RbYS2 (space group R-3m), (11-20) surface, 6.1 Å film
functional: LAK
ionization potential (IP): 4.37 eV